compound & system & theory & remark & result \\
\hline
SiO$_{2}$/Si(001) interface at a compressive biaxial strain of 1.5% & Si atom (bonded to 4 O at 1.59 to 1.63 Å; 5.4 Å into the amorphous SiO2 from the interface) in a stack & HSE06 ΔSCF & atoms' shifts narrowly missed their lab check; one small model of the interface; the frozen core made Si's shifts 12% too large in test molecules; includes this model's interface dipole & core-level Si 2p binding-energy shift (relative to the mean line inside the Si) 4.33 eV \\
silicon & O–Pt defect pair (O$_{i}$–Pt$_{Si}$), charge 0, atom: Si with 1 O at 1.62 Å, 1 Pt at 2.31 Å and 2 Si at 2.34 Å, 1.6 Å from the defect & r²SCAN ΔSCF & such values missed their lab check; one k-point can split like atoms by about 0.3 eV; the frozen core may make Si's shifts 10 to 20% too large & core-level Si 2p binding-energy shift (relative to the perfect crystal) 0.65 eV; initial-state part of the Si 2p shift (relative to the perfect crystal) 0.48 eV; final-state (screening) part of the Si 2p shift (relative to the perfect crystal) 0.17 eV \\